Simulation summary

Compound  Symmetry  System  Functional  Remark  Initial-state shift in Be 1s core-electron binding energy (ΔCEBE) from its perfect-crystal value, for a single atom 1.3 Å from the defect center [eV]  Initial-state shift in Be 1s core-electron binding energy (ΔCEBE) from its perfect-crystal value, for a single atom 1.5 Å from the defect center [eV]  Initial-state shift in Be 1s core-electron binding energy (ΔCEBE) from its perfect-crystal value, for a single atom 2.0 Å from the defect center [eV]  Initial-state shift in Be 1s core-electron binding energy (ΔCEBE) from its perfect-crystal value, for a single atom 2.4 Å from the defect center [eV]  Initial-state ΔE_B(Be 1s), defective minus perfect crystal, for a single atom 2.5 Å from the defect centre (lower signed value of 2 site types there) [eV]  Initial-state Be 1s core-level binding energy shift relative to the pristine crystal for an atom 2.5 Å from the defect center (higher value of 2 inequivalent site types at that distance) [eV]
wurtzite BeO  P6_3mc, No. 186  F on the O site adjacent to F on the O site, charge state -2  r2SCAN meta-GGA  such values missed their lab check, which had only other elements; functionals differ on Be's initial-state shifts  -2.36  -1.45  -0.18  -0.80  -1.11  -1.00